* chromium tantalate [Cmmm, No. 65]: r2SCAN+U crystallographic density D_x 7.57 g/cm3
* needle-like strontium hafnium selenide [Pnma, No. 62]: r2SCAN+rVV10 crystallographic density D_x 6.56 g/cm3, energy above the lowest-energy combination of other phases 3 meV atom⁻¹, cohesive energy per atom 5.23 eV/atom
* Mn2FeN3 [P63/mmc]: r2SCAN crystallographic density D_x 5.44 g/cm3, energy above the lowest-energy combination of other phases 38 meV atom⁻¹, cohesive energy per atom 4.65 eV/atom, total density of states (TDOS) at E_F 0.14 per eV per atom
* ScGe4Te2 [R-3m, No. 166]: r2SCAN crystallographic density D_x 5.21 g/cm3, energy above the lowest-energy combination of other phases 116 meV atom⁻¹, cohesive energy per atom 3.85 eV/atom, total density of states (TDOS) at E_F 0.30 per eV per atom